Calculated properties

## an N vacancy near the interface of Al2O3 on Al0.25Ga0.75N(0001), 4.0 Å into the Al0.25Ga0.75N from interface 1, the Ga face, (0001), of Al0.25Ga0.75N against Al2O3, at a site bonded to 2 Al + 2 Ga
r2SCAN meta-GGA results
remark: one site in one model; a metastable level in HSE06; the same calculation in HSE06 missed its lab check
E_t − E_v (+3/+2), Al0.25Ga0.75N: 0.01 eV
E_t − E_v (+2/+1), Al0.25Ga0.75N: 0.07 eV

## •Si≡N3 defect near the interface of Si3N4 on polar-face Al0.25Ga0.75N, amorphous Si3N4 on Al0.25Ga0.75N(000-1) (N face), interface no. 2, 5.1 Å from the interface into the Si3N4
HSE06 hybrid DFT results
remark: one site in one model; the glass itself may hold the carrier; this method missed its lab check
E_t − E_v (0/-1), Al0.25Ga0.75N: 3.17 eV
E_C − E_t (0/-1, Al0.25Ga0.75N): 0.55 eV
E_t − E_v (0/-1), a-Si3N4: 2.48 eV
E_C − E_t (0/-1, a-Si3N4): 1.97 eV

## N dangling bond (backed by three Ga) with added H near the interface of SiO2 on the polar faces of Al0.25Ga0.75N, N-face Al0.25Ga0.75N(000-1)/SiO2, interface no. 2, 1.1 Å on the Al0.25Ga0.75N side
HSE06 hybrid DFT results
remark: one site in one model; a lower structure may be missing; this method missed its lab check
E_t − E_v (+1/0), Al0.25Ga0.75N: 0.39 eV